Simulation summary

formula	symmetry	method	E_f [eV per atom]
Ba2CdO3	I4/mmm	HSE	-2.0